{"compound": "N5Sc3Y2", "space_group": "I4/mmm, no. 139", "method": "BLYP", "remark": "doubtful: it includes the strain energy of another functional's geometry", "ΔHf [eV atom⁻¹]": -2.02}
{"compound": "MoN2Zr", "space_group": "R-3m, no. 166", "method": "DFT (PBE)", "ΔHf [eV atom⁻¹]": -0.99}
{"compound": "GaSn4", "space_group": "Ccce, no. 68", "method": "LAK", "remark": "doubtful: it includes the strain energy of another functional's geometry", "ΔHf [eV atom⁻¹]": 0.37}
{"compound": "CdZnCl4", "space_group": "P2/m", "method": "PBE+D3(BJ)", "ΔHf [eV atom⁻¹]": -1.17}
{"compound": "Zn3Se2Te", "space_group": "Imm2", "method": "SevenNet-l3i5 (machine-learned potential)", "ΔHf [eV atom⁻¹]": -0.63}
{"compound": "Mo5Co3Pt2", "space_group": "P4/mmm", "method": "MACE-MPA-0 (machine-learned potential)", "ΔHf [eV atom⁻¹]": -0.08}
{"compound": "O6SnSr2Ta", "space_group": "Fm-3m, no. 225", "method": "MACE-MPA-0 (machine-learned potential)", "ΔHf [eV atom⁻¹]": -2.66}
{"compound": "GeHfS6Si", "space_group": "P2, no. 3", "method": "r2SCAN meta-GGA", "remark": "doubtful: it includes the strain energy of another functional's geometry", "ΔHf [eV atom⁻¹]": -0.64}
{"compound": "MoS4Se4W3", "space_group": "Pm, no. 6", "method": "DFT-LDA", "remark": "doubtful: it includes the strain energy of another functional's geometry", "ΔHf [eV atom⁻¹]": -0.84}
{"compound": "N8TaV7", "space_group": "Fmm2, no. 42", "method": "PET-OMat-S (machine-learned potential)", "ΔHf [eV atom⁻¹]": -1.21}
{"compound": "O3SnZn2", "space_group": "Cm, no. 8", "method": "RPBE", "ΔHf [eV atom⁻¹]": -1.16}
{"compound": "VTiSi4", "space_group": "F222", "method": "DFT (PBEsol)", "ΔHf [eV atom⁻¹]": -0.61}